First-principles data

Si-substituted Pbca HfO2 (antipolar orthorhombic), Si/(all cations) = 6.25% (in-plane cell vectors of the polar phase's (001) plane scaled by -1% biaxial strain, own orientation of lowest energy, one special quasi-random Hf30Si2O64 cell) was studied in r2SCAN+rVV10, where its effective coordination number of Si equals 4.7, its mean bond length at Si sites equals 1.765 Å, its effective coordination number of Hf equals 6.8, its mean bond length at Hf sites equals 2.130 Å, its effective coordination number of O equals 3.2 and its mean bond length at O sites equals 2.087 Å.

polar orthorhombic (Pca21) ZrO2 with Si on 6.25% of the cation sites (clamped to the polar phase's (111) plane at 0% biaxial strain, in its own lowest orientation, one quasi-random Zr30Si2O64 cell) was studied in r2SCAN+rVV10, where its effective coordination number of Si equals 4.8, its mean bond length at Si sites equals 1.734 Å, its effective coordination number of Zr equals 6.4, its mean bond length at Zr sites equals 2.131 Å, its effective coordination number of O equals 3.0 and its mean bond length at O sites equals 2.083 Å.